First-principles data

Task: estimate the DFT-r2SCAN result for interstitial I in Al2Pt [Fm-3m, #225] (kick-out configuration with I on the Pt site, in equilibrium with 1 bar HI and 1 bar H2, provided no compound precipitates) (remark: not checked against measurements; the lowest interstitial has a host atom off its site, which may take a high barrier to reach; in the undisturbed crystal it would dissolve less, bind to vacancies much more strongly and perhaps move faster).
Answer: common logarithm of the equilibrium I-to-host atom ratio in solid solution at 100 °C -37.1, common logarithm of the equilibrium I-to-host atom ratio in solid solution at 400 °C -22.6 and common logarithm of the equilibrium I-to-host atom ratio in solid solution at 800 °C -15.8

Task: estimate the LAK on r2SCAN geometries result for an O atom (bonded to 2 In and 2 Zn; 2.51 Å from the defect) at interstitial H (charge +1; as a hydroxyl; nearest metals Zn at 2.3 Å, Zn at 2.5 Å, In at 2.7 Å, In at 2.7 Å and In at 2.7 Å) in a-InZnO (In:Zn = 1:2) (remark: such values missed their lab check; a learned potential made the glass).
Answer: ¹⁷O C_Q -2.36 MHz

Task: estimate the r2SCAN ΔSCF on HSE06 geometries result for an O atom (bonded to 2 Si at 1.61 Å with an angle of 158°; 2.6 Å from the defect's centre; 2.7 Å into the amorphous SiO2 from the interface) at interstitial H (charge -1; 3.1 Å into the amorphous SiO2 from the interface) in a stack of m-phase HfO2(001) on an amorphous SiO2 layer (remark: atoms' shifts narrowly missed their lab check; one small model of the interface; includes this model's interface dipole).
Answer: O 1s XPS chemical shift from the mean line inside the monoclinic HfO2 layer of the defect-free stack 1.46 eV

Q: What does DFT-PBEsol give for the solute element Pt at the (100)-oriented free surface of Cu [Fm-3m, #225] (substitutional Pt on a step-edge Cu site of unreconstructed vicinal (9 -1 1), 11.4 Å wide terraces, one Pt every 7.6 Å along the [011] step direction) (remark: converged only to about 0.04 eV)?
A: The work function change relative to the clean surface is 0.16 eV.

Task: estimate the RPBE result for a N3≡Ga• dangling bond near the SiO2/Al0.25Ga0.75N polar-face interfaces (0.6 Å into the Al0.25Ga0.75N from interface 1, the metal face, (0001), of Al0.25Ga0.75N against SiO2, total charge 0, reaction: among the atoms of Ga-H + HF, a step that breaks Ga-H and F-H and forms Al-F and H-H) (remark: one path at one site in one model; a more direct path may be much lower; an end point may not be fully relaxed; not checked against measurements).
Answer: ΔETS relative to a lone neutral passivated DB and HF gas 0.15 eV

Task: estimate the DFT (LDA) result for vacancy-compensated La-doped Pca2₁ HfO2, La on 6.25% of cation sites and vacancies on 1.56% of O sites (film orientation (001), biaxial strain 0%, alloy model: one Hf30La2O63 SQS, domain state: single, tensor axes: 1 = long axis, 3 = P direction from the fluorite reference) (remark: not checked against measurements).
Answer: elastic stiffness constant C11 389 GPa, elastic stiffness constant C22 380 GPa, elastic stiffness constant C33 376 GPa, elastic stiffness constant C23 134 GPa, elastic stiffness constant C13 128 GPa and elastic stiffness constant C12 157 GPa

Q: What does DD-PBE0 on HSE06 geometries give for a defect pair of W replacing Hf and Sc replacing Hf in monoclinic HfO2 (charge 0, spin 1/2, about C1 symmetry, nucleus: O with 1 W at 2.13 Å and 3 Hf at 2.17 to 2.28 Å, 2.13 Å from the atom with the most spin)?
A: The isotropic part of the ¹⁷O hyperfine tensor is -0.47 MHz, the anisotropic part b of the ¹⁷O hyperfine interaction (A∥ = a_iso + 2b) is -5.11 MHz, the nuclear quadrupole coupling constant of ¹⁷O is -2.43 MHz and the ∫(ρ↑ − ρ↓) dV over the atom's Voronoi cell is 0.039 electrons.

Q: What does DD-r2SCAN give for a fluorine divacancy in α-CaF2 (minimum-energy configuration at every charge state) (remark: not checked against measurements)?
A: The Ω_rel for q = -1 with EF at the valence-band maximum is 9.3 Å³ and the relaxation volume for q = -1, EF at the CBM is -2.1 Å³.

Q: What does rev-vdW-DF2 give for SiCl2F2 adsorbed on the Co/Si termination of CoSi2(110)?
A: The d(F–Si) in the adsorbate is 1.58 Å and the longest silicon-chlorine bond length in the adsorbate is 2.03 Å.

Q: What does DFT-r2SCAN give for an O atom (bonded to 4 In; 3.29 Å from the defect) at an O vacancy holding one H (charge +1; as H on metal; the missing O was bonded to 4 In; nearest metals In at 2.2 Å, In at 2.3 Å, In at 2.3 Å, In at 2.4 Å and In at 3.6 Å) in a-InGaO (In:Ga = 3:1) (remark: such values missed their lab check; a learned potential made the glass)?
A: The ¹⁷O C_Q is -2.76 MHz and the quadrupolar asymmetry is 0.26.

Q: What does B3LYP-D4/C-PCM with no outer waters give for the aqueous [Fe(C2H3O2)2(H2O)4] complex (octahedral, quintet, ligand bound by 2 carboxyl O; ligand, in any protonation state: acetate)?
A: The bond distance from iron to the nearest carboxyl oxygen of the ligand is 2.071 Å, the longest bond distance between Fe and a carboxyl O of the ligand is 2.093 Å, the shortest Fe–OH2 bond length is 2.191 Å and the d_max(Fe–OH2) is 2.215 Å.

Task: estimate the r2SCAN+rVV10 result for a shorted capacitor of wurtzite AlN (0001) between W(110) electrodes (8 cation planes thick, bcc W strained to fit the film, abrupt single-domain model, polarized from bottom to top, with one N vacancy in the outermost layer at the bottom interface, one per 42 Å², neutral cell, planes counted from the interface that the polarization points away from) (remark: not checked against measurements).
Answer: mean net Bader charge on the cations of cation layer 7 2.39 e and mean net Bader charge on the cations of cation layer 8 2.20 e

Task: estimate the DFT-HSE06 result for interstitial Ta in hexagonal GaN (spin-polarized, total moment 1 μB at charge state +4 and 0 μB at charge state +3, not the lowest-energy structure but a metastable one at charge state +4) (remark: the same atoms are lower as another defect; an unsure charge correction).
Answer: (4+/3+) level relative to the valence band maximum 0.73 eV and (4+/3+) level's depth below the conduction band minimum 2.49 eV

Task: estimate the HISS + one-dimensional multiphonon theory with HSE06 coupling result for Ge replacing Ti in anatase TiO2 (μ_tot(q = +1) = 1 μB, μ_tot(q = 0) = 0 μB) (remark: the host also self-traps holes; from an extrapolated curve; such values missed their lab check badly, and real capture can be far faster).
Answer: direct multiphonon hole capture cross-section at 300 K, charge state 0 1e-14 cm²

Task: estimate the r2SCAN on r2SCAN+rVV10 geometries result for a Cl atom (in Cl3Ti; bonded to Ti, and to Co of the surface; one of 3 alike) of the adsorbed product of the step TiCl4 → TiCl3* + Cl* on bare Co(0001) (coverage 1.19 per nm²) (remark: the product may have lower forms).
Answer: Bader charge on Cl in the ground state -0.60 e, atoms-in-molecules (AIM) charge on Cl with the core vacancy present and its charge counted -0.03 e, increase in the adsorbate's Bader electron population with the core hole (an overestimate of the charge transfer) 0.64 and peak-to-peak variation of the initial-state chlorine 2p3/2 shift among like atoms 0.12 eV

Q: What does r2SCAN on HSE06 geometries give for C on O's site next to Mg on Zr's site in monoclinic ZrO2 [P21/c] (charge +1, spin 1/2, on the O site with 3 Zr at a mean 2.09 Å, about C1 symmetry, nucleus: Zr with 6 O at 2.02 to 2.33 Å and 1 C at 2.36 Å, 2.36 Å from the atom with the most spin) (remark: this charge is never the stable one; the isotropic part lacks core polarization; in a test radical the isotropic part was over 25% off the all-electron value)?
A: The ⁹¹Zr anisotropic hyperfine coupling constant b (A∥ = a + 2b) is -6.19 MHz.

Task: estimate the harmonic transition-state theory on rev-vdW-DF2 result for Mo(CH2CHCHCH2)3(ads) → Mo(CH2CHCHCH2)2(CH2CHCCH2)(ads) + H(ads) on Mo(110) at a H precoverage of 11.4 nm⁻² (slab cell with a surface area of 1.75 nm²) (remark: this method missed its lab check on clean surfaces' barriers; may be too fast, as any rise to the separated fragments isn't counted).
Answer: log10 of the forward rate constant in s⁻¹ at 200 °C 8.2, log10 of the forward rate constant in s⁻¹ at 300 °C 9.1, log10 of the forward rate constant in s⁻¹ at 400 °C 9.7 and log10 of the unblocked reaction probability per gas-surface encounter at 300 °C (no blocking by the layer) 0.0

Q: What does RPBE on rescaled rev-vdW-DF2 geometries give for the Ti5Si3(0001) slab with one Sb atom substituted at the Si site 2.6 Å below its Si/Ti-terminated surface (remark: the same calculation in rev-vdW-DF2 missed its lab check on pure metals)?
A: The substitution energy of Sb for Si (Sb referenced to gas-phase SbH3 minus 3/2 H2, Si to solid Si) is 0.04 eV and the ΔE_seg (this site minus the equivalent site at 5.1 Å depth) is -0.02 eV.

Q: What does rev-vdW-DF2 give for an ordered monolayer of the alcohol C12H26O (R-OH → RO* + H*, R = dodecyl, H* on a surface anion) on bare (1-102) surface of α-Al2O3 (remark: not checked against measurements; a small difference, which magnifies errors)?
A: The differential reaction energy per molecule from 2.74 to 4.11 molecules/nm² (negative = favorable) is -3.1 eV.

Q: What does PBEsol on HSE06 geometries give for Ru replacing Ti in tetragonal TiSrO3 (charge +1, spin 3/2, about C1 symmetry, nucleus: O with 1 Ru at 1.94 Å, 1 Ti at 2.01 Å and 2 Sr at 2.67 to 2.74 Å, 1.94 Å from the atom with the most spin) (remark: some of the distortion may be the host's own)?
A: The isotropic part of the ¹⁷O hyperfine tensor is -0.56 MHz, the anisotropic part b of the ¹⁷O hyperfine interaction (A∥ = a_iso + 2b) is 3.55 MHz, the nuclear quadrupole coupling constant of ¹⁷O is -3.47 MHz and the ∫(ρ↑ − ρ↓) dV over the atom's Voronoi cell is 0.141 electrons.

Q: What does G0W0@r2SCAN + r2SCAN relaxation energies give for Au on In's site in InAl3P4 [P-43m] (an ordered alloy) (remark: spin-orbit coupling matters here, and is left out; less sure for a partly filled d or f shell; the host's gap may be too narrow; not converged with the cell's size; not checked against measurements)?
A: The (-/2-) level relative to the valence band maximum is 1.52 eV.

Task: estimate the binary-encounter-Bethe (BEB) theory on G0W0 levels//ωB97X-D3(BJ) result for gaseous Si(CH2SiMe3)F3 (name: trifluoro(trimethylsilylmethyl)silane) (remark: not checked against measurements).
Answer: rate coefficient for ionization by electron impact (Maxwell–Boltzmann distribution, k_BT_e = 2 eV) 2.3e-16 m³/s, rate coefficient for ionization by electron impact (Maxwell–Boltzmann distribution, k_BT_e = 3 eV) 2.5e-15 m³/s, rate coefficient for ionization by electron impact (Maxwell–Boltzmann distribution, k_BT_e = 5 eV) 2e-14 m³/s and rate coefficient for ionization by electron impact (Maxwell–Boltzmann distribution, k_BT_e = 10 eV) 1.2e-13 m³/s

Q: What does r2SCAN molecular dynamics give for one impact of a neutral 15 eV Ar atom on CH3-functionalized amorphous SiO2 (4.1 Si-CH3 per nm²) (normal incidence, trajectory passing 0.98 Å from a H atom 1.2 Å above the top and 1.54 Å from a H atom 1.4 Å above the top, slab at 0 K, depth measured down from the host's highest atom, negative above it) (remark: the total energy wasn't well conserved; one trajectory, not a mean; a learned potential made the glass)?
A: The E_kin of the slab at 1.3 fs is 0.00 eV, the E_kin of the slab at 8.8 fs is 0.00 eV, the E_kin of the slab at 16.3 fs is 0.12 eV, the E_kin of the slab at 25.3 fs is 1.00 eV, the E_kin of the slab at 31.3 fs is 1.87 eV and the E_kin of the slab at 35.8 fs is 2.96 eV.

Task: estimate the ωB97M-V/SMD//B3LYP-D4 result for the first TS in HF-mediated Si-Si bond cleavage of the silicon cluster Si(OH)3-Si(SiH3)3 in water (3 further explicit waters, etchant at 1 mol/L, associative path; at this point: Si-F forms).
Answer: Wiberg bond order between the central Si and the leaving Si 0.85, IAO charge on the central Si atom 1.59 e, net atomic charge of the leaving Si from IAO population analysis -0.26 e and Wiberg bond order of the Si–F bond being formed 0.21

Task: estimate the r2SCAN+rVV10//rev-vdW-DF2 result for the reaction Al(acac)(CH3)2* → Al(CH3)2* + acac* on Ru(10-11) (acac: acetylacetonate) (remark: the same calculation in rev-vdW-DF2 missed its lab check; the path may rise further; only an estimate, as no saddle converged).
Answer: activation barrier relative to the adsorbed reactant 1.80 eV and transition-state energy relative to the gas-phase reactant -1.80 eV

Task: estimate the LAK on r2SCAN geometries result for an O atom (bonded to 2 In and 2 Zn; 3.50 Å from the defect) at an O vacancy (charge +2; the missing O was bonded to 1 In, 1 Ga and 2 Zn; nearest metals Zn at 1.9 Å, Ga at 2.0 Å, Zn at 2.4 Å, In at 2.5 Å and Ga at 3.2 Å) in InGaZnO4 in the amorphous phase (remark: such values missed their lab check; a learned potential made the glass).
Answer: ¹⁷O C_Q 3.77 MHz

Task: estimate the DFT-r2SCAN result for Ba replacing Ge in rutile GeO2.
Answer: nearest-neighbor Ba-O distance (charge state 0) 2.05 Å, distance of the Ba atom from the lattice site, charge 0 0.58 Å, nearest-neighbor Ba-O distance (charge state -1) 2.17 Å, distance of the Ba atom from the lattice site, charge -1 0.57 Å, nearest-neighbor Ba-O distance (charge state -2) 2.21 Å and distance of the Ba atom from the lattice site, charge -2 0.60 Å

Task: estimate the DFT-r2SCAN result for a Zn atom (bonded to 4 O; 3.28 Å from the defect) at an O vacancy holding one H (charge +1; as H on metal; the missing O was bonded to 1 Ga and 3 Zn; nearest metals Ga at 1.9 Å, Zn at 2.1 Å, Zn at 2.7 Å, Ga at 2.8 Å and Zn at 3.1 Å) in a-GaZnO (Ga:Zn = 1:1) (remark: not checked against measurements; a learned potential made the glass; without the cell's charged background, about 0.2 eV higher per unit of positive charge; with the core hole its sign may differ).
Answer: initial-state Zn 1s core-level shift (CLS) from the mean Zn binding energy in the defect-free film -0.47 eV and initial-state Zn 1s core-level shift (CLS) from the same atom's binding energy in the pristine structure -0.14 eV

Task: estimate the harmonic transition-state theory on optB88-vdW//rev-vdW-DF2 result for the reaction Ni(CH2CHCH2)* → Ni(CH2CHCH)* + H* on Al/Ni-terminated NiAl(110) precovered with 6.4 Al(CH3) per nm² (0.94 nm² cell) (remark: the same calculation in rev-vdW-DF2 missed its lab check on clean surfaces' barriers; the layer rearranges into a higher form than its reference, and a lower one may exist; an adsorbed state may be short-lived).
Answer: log₁₀(k_−1/s⁻¹), reverse step, per site with θ = 1 for each reacting adsorbate, T = 300 °C 9.8

Task: estimate the rev-vdW-DF2 result for an ordered monolayer of the amine C4H11N (R-NH2 → RNH2*, R = butyl) on bare Al(111) surface (Γ = 4.84 molecules nm⁻², 1/cell).
Answer: no. of gauche bonds in tails 0 per cell, average number of bonds between adsorbate and surface, Nb 1 per molecule and N(molecule)–Al(surface) bond length 2.14 Å

Q: What does DFT-HSE06 give for Pb on Zn's site in zinc-blende ZnSe [F-43m] (in its lowest form at each charge) (remark: not checked against measurements)?
A: The (2+/+) level relative to the valence band maximum is 0.42 eV, the pressure coefficient of the (+2/+1) transition level relative to the valence band maximum is -2 meV/GPa and the d(EC − ET)/dp, +2/+1 level is 74 meV/GPa.

Q: What does r2SCAN+rVV10 give for the reaction Ge-H* + AlMe3 → Ge-Me* + AlHMe2 (ligand's swap with surface hydrogen) on Ge(100)-(2×1), with one H on each dimer atom (1.28 nm² cell) (remark: not checked against measurements)?
A: The Ea from the adsorbed state is 1.01 eV, the transition state energy with respect to the isolated reactants is 0.43 eV, the reverse activation energy from the adsorbed products is 0.87 eV and the energetic span δE, max(Ej − Ei) with state j after state i, desorption included is 1.01 eV.